Simulation summary

Pt4 Rb2 S5 Se1 [Cm] was studied in r2SCAN meta-GGA, where its electron effective mass m* equals 0.47 m0. Within r2SCAN+D3(BJ), a sheet of Hf1 Se8 Zr3 [R-3m] (1 layer) is found to have an electron effective mass m* of 0.37 m0. Mg1 Pb2 S1 Se2 [Imm2] was studied in DFT-LDA, where its electron effective mass m* equals 0.20 m0. scheelite-type strontium chromate was studied in MS1, where its electron effective mass m* equals 2.22 m0. Within mTASK, At1 La1 O1 [P4/nmm] is found to have an electron effective mass m* of 1.04 m0. Cu4In2Al2S6TeSe [P1] was studied in DFT-LDA, where its electron effective mass m* equals 0.11 m0. Al4 Br1 Cl1 I2 Te4 [P1] was studied in DFT-LDA, where its electron effective mass m* equals 0.39 m0. Br1 Cl4 Na5 [C2/m] was studied in DFT (PBEsol), where its electron effective mass m* equals 0.37 m0. Within N12, a sheet of Br1 Sb1 Te1 [P3m1] (1 layer) is found to have an electron effective mass m* of 0.16 m0. Ag1 C2 K1 [P42/mmc] was studied in r2SCAN meta-GGA, where its electron effective mass m* equals 0.37 m0. TiSiO4 [P63mc] was studied in DFT (PBEsol), where its electron effective mass m* equals 2.76 m0. Within DFT (PBEsol), Al1 As4 Ga1 Sc2 [Amm2] is found to have an electron effective mass m* of 0.40 m0. A sheet of C2 F6 O6 S2 Zn1 [R-3] (1 layer) was studied in HSE06+D3, where its electron effective mass m* equals 1.12 m0. Li3Al2GaO6 [Cm] was studied in MS-PBEl, where its electron effective mass m* equals 0.41 m0. Within DFT (PBEsol), Al2SiS [I-42d] is found to have an electron effective mass m* of 0.33 m0. Within HSE06+D3(BJ), a sheet of As1 Cl1 Te1 [P63mc] (2 layers) is found to have an electron effective mass m* of 0.20 m0. Within r2SCAN meta-GGA, Si3CN4 [Pm] is found to have an electron effective mass m* of 0.53 m0. Ca1 O2 Zn1 [Pnma] was studied in DFT-LDA, where its electron effective mass m* equals 0.33 m0. Within DFT (PBEsol), Ba3AsPO2Se6 [P3m1] (remark: doubtful) is found to have an electron effective mass m* of 0.28 m0. Within r2SCAN meta-GGA, Ag1 Fr1 S1 [Cmcm] is found to have an electron effective mass m* of 0.39 m0. Al3 As1 Ga1 P1 Sb2 [Cm] was studied in DFT-LDA, where its electron effective mass m* equals 0.13 m0. A sheet of gamma-indium monoselenide (2 layers) was studied in r2SCAN+D3(BJ), where its electron effective mass m* equals 0.17 m0. A sheet of Pt1 S6 Sn2 [C2/m] (2 layers) was studied in r2SCAN+D3(BJ)+SOC, where its electron effective mass m* equals 0.72 m0. Within HSE06 hybrid DFT, ilmenite-type CuVO3 [R-3] is found to have an electron effective mass m* of 1.92 m0. A sheet of S1 Se1 Sn1 Zn1 [P3m1] (1 layer) was studied in r2SCAN+rVV10 (remark: doubtful), where its electron effective mass m* equals 0.58 m0. Within r2SCAN meta-GGA, GaAlTe3 [Cc] is found to have an electron effective mass m* of 0.24 m0. Cs1 I4 Mg1 Rb1 [I4mm] was studied in r2SCAN meta-GGA, where its electron effective mass m* equals 0.48 m0. F4 Fr5 H1 [I4/m] was studied in DFT (PBEsol), where its electron effective mass m* equals 0.63 m0. Within PBEsol+D3(BJ), Bi2 In1 S1 Sb1 Te5 [Pm] (remark: doubtful: the gap is so narrow that the bands may be inverted) is found to have an electron effective mass m* of 0.17 m0. Hg1 Se2 Te1 [C2/m] was studied in DFT-LDA (remark: doubtful: the gap is so narrow that the bands may be inverted), where its electron effective mass m* equals 0.23 m0. Within optB88-vdW, a sheet of palladium selenite [C2/m] (2 layers) is found to have an electron effective mass m* of 1.05 m0. Within r2SCAN+SOC, Mg2Zn3Se4Te [R3m] is found to have an electron effective mass m* of 0.15 m0.